Simulation summary

We ran HSEsol on olivine-type CaGaO4Y and found that its volume is 13.7 Å³ per atom.

When Cr3O16Sb5 (Cc) is calculated with r2SCAN+U, the net spin moment is 0.00 μB/atom.

Experiment gives CO2 (Pa-3) a density of 1595.2 kg/m³ (solid, 173.15 K, solid at equilibrium with its vapour). We ran r2SCAN on CO2 (Pa-3) and found that its ρ_calc is 1.68 g cm⁻³, its decomposition energy (negative if stable) is -208 meV atom⁻¹ and its E_coh per atom is 5.80 eV/atom.

We ran r2SCAN+rVV10 on Tl4ZrS4 (P-1) and found that its bulk modulus K is 28 GPa.

When As5Zr4 (P-3m1) is calculated with r2SCAN, the ρ_calc is 6.27 g cm⁻³, the decomposition energy (negative if stable) is 104 meV atom⁻¹, the E_coh per atom is 5.23 eV/atom and the DOS at the Fermi level is 0.34 per eV per atom.

When Th3Sc3Zr4Pt7Au3Pb7Sn3 (P3m1) is calculated with r2SCAN+rVV10, the G-modulus is 41 GPa and the modulus of elasticity in tension is 109 GPa.

We ran r2SCAN+rVV10 on LiSrAs (P-6m2) and found that its ρ_calc is 3.93 g cm⁻³, its decomposition energy (negative if stable) is 93 meV atom⁻¹ and its E_coh per atom is 3.33 eV/atom.

We ran r2SCAN on C14 Be2Mo and found that its transport spin polarisation Pt (negative for minority spin) is 0.00 %, its smallest principal plasma frequency is 3.33 eV, its largest principal plasma frequency is 4.47 eV, its product of bulk resistivity and electron mean free path is 15.5 10⁻¹⁶ Ω m², its ρλ along the best axis is 11.4 10⁻¹⁶ Ω m² and its resistivity–mean free path product along the least favorable axis is 19.0 10⁻¹⁶ Ω m².